First-principles data

NdSmO2Se [P3m1, no. 156]
functional: DFT (r2SCAN)
valence-band hole effective mass within the ab plane: 0.63 m_0
c-axis hole mass m_h,c: 3.3 m_0

Na6(AsF6)F6 [P-1, no. 2]
functional: DFT (r2SCAN)
hole effective mass along a direction 3° from [011]: 34 m_0

Cs2KSr2Cl7 [I4/mmm]
functional: r²SCAN+rVV10
valence-band hole effective mass within the ab plane: 5.3 m_0
c-axis hole mass m_h,c: 13 m_0

Rb2TlBi [P2_1/m, no. 11]
functional: r²SCAN+rVV10
effective hole mass along a direction 20° from the a axis: 0.51 m_0
m_h* (∥ b): 1.3 m_0
hole eff. mass (20° from ab-plane normal): 6.9 m_0

Sn2SiS4 [P2_1/c, no. 14]
functional: r²SCAN+rVV10
m* of holes at 27° from the c-axis: 1.1 m_0
m_h* (27° from a*): 1.6 m_0
m_h* (∥ b): 2.5 m_0

FrEuPS4 [P2_1/m, no. 11]
functional: r²SCAN+rVV10
m_h* (∥ b): 25 m_0

CoRh2Se4 [C2/m, no. 12]
functional: hybrid DFT (HSE06)
hole mass: 0.52 m_0
smallest eigenvalue of the hole effective mass tensor: 0.32 m_0
hole effective mass along the heaviest direction: 0.76 m_0
hole density-of-states effective mass: 0.56 m_0
N_V (300 K): 1e+19 cm^-3

Rb3La2NdTe6 [C2/m, no. 12]
functional: r²SCAN+rVV10
m_h* (∥ b): 0.52 m_0
hole effective mass along the a axis: 0.52 m_0
hole effective mass perpendicular to the ab plane: 2.6 m_0